| formula | symmetry | case | theory | remark | top optical phonon [cm-1] |
|---|---|---|---|---|---|
| NbIr2Cu | P4/mmm, #123 | - | PET-OMat-S (machine-learned potential) | without LO-TO splitting | 196 |
| TiW2Sb | P42/mmc, #131 | - | SevenNet-0 (machine-learned potential) | without LO-TO splitting | 325 |
| Ag4S3O3 | P1, #1 | at 2.5 GPa | GGA-PBEsol | without LO-TO splitting | 524 |
| In3BN2P2 | P-4m2, #115 | +1.5% biaxial strain in the (001) plane, other dimensions held | GGA-PBEsol | without LO-TO splitting | 618 |
| SrCu4Ag | F-43m, #216 | - | GGA-PBEsol | without LO-TO splitting | 241 |
| HfGe4SiN8 | R3m, #160 | - | PET-OMat-S (machine-learned potential) | without LO-TO splitting | 850 |
| MnCo | Pmma | at 8 GPa | MEAM (force field) | without LO-TO splitting | 279 |
| K2Mg3PbP4 | C222, #21 | - | PET-OMat-S (machine-learned potential) | without LO-TO splitting | 328 |
| Lu2Ir3Ga | R-3m, #166 | - | PET-OMat-S (machine-learned potential) | without LO-TO splitting | 287 |
| BiSbAlS4Br | Cm | -0.8% biaxial strain in the (001) plane | r2SCAN+D3(BJ) | without LO-TO splitting | 364 |
| La3Y3Hg3Mg2Al | Imm2, #44 | - | r²SCAN | without LO-TO splitting | 228 |
| RbLiZnS2 | C2/c, #15 | +4.5% biaxial strain in the (100) plane | r²SCAN | without LO-TO splitting | 358 |
| GaB3As3Bi | P3m1, #156 | - | PET-OMAD-S (machine-learned potential) | without LO-TO splitting | 642 |
| CdI2-type HfSe2 | - | -2.4% uniaxial strain along [11-20], other dimensions held | HSE06+D3(BJ) | without LO-TO splitting | 241 |
| Ti2PtPdGa2 | P-6m2, #187 | at 16 GPa | GGA-PBEsol | without LO-TO splitting | 332 |
| Sc3In2Al2N7 | R-3m, #166 | +2% biaxial strain in the (0001) plane | GGA-PBEsol | without LO-TO splitting | 660 |
| TiHgSe2 | R3m, #160 | - | PET-MAD-S 1.6 (machine-learned potential) | without LO-TO splitting | 327 |
| Cs2TlInI4 | P2/m, #10 | - | HSE | without LO-TO splitting | 66 |
| HfTiGeSi3 | C2 | - | GGA-PBEsol | without LO-TO splitting | 389 |
| ordered Ga0.75Al0.25As0.5Sb0.5 | P3m1, #156 | - | PET-OMat-S (machine-learned potential) | without LO-TO splitting | 336 |
| ordered NaSn0.5Ge0.5Cl3 | R3, #146 | -1.5% uniaxial strain along [1-100], other dimensions held | r²SCAN | without LO-TO splitting | 294 |
| Sn3NbS2Se3 | P3m1, #156 | - | r2SCAN+rVV10 | without LO-TO splitting | 356 |
| TiCrNiAl | F-43m, #216 | - | r²SCAN | without LO-TO splitting | 321 |
| InSn | P4/mmm, #123 | -1% uniaxial strain along [100] | optPBE-vdW | doubtful: the k-mesh, or the interpolation on it, may be too coarse; without LO-TO splitting | 83 |
| BaYPt2 | Amm2 | - | GGA-PBEsol | without LO-TO splitting | 141 |
| MgHg5S2Te4 | P3m1, #156 | - | GGA-PBEsol | without LO-TO splitting | 270 |
| TiNbCuAl5 | P4/mmm, #123 | - | PET-OMat-S (machine-learned potential) | without LO-TO splitting | 346 |
| GdSnN | P4/nmm | - | MACE-MPA-0 (machine-learned potential) | without LO-TO splitting | 480 |
| Ti2Pt | I4/mmm, #139 | - | EAM (force field) | without LO-TO splitting | 262 |
| AgCuGa2O4 | P-6m2, #187 | at 1.5 GPa | PBEsol+U | without LO-TO splitting | 726 |
| Mg2Hg5S7 | R3m, #160 | - | r²SCAN | without LO-TO splitting | 376 |
| Ba2Cu2CoO2S2 | I4/mmm, #139 | at 9 GPa | PET-OMat-S (machine-learned potential) | doubtful: it relaxed to a cell whose proportions differ from the given one's by over 8%; without LO-TO splitting | 498 |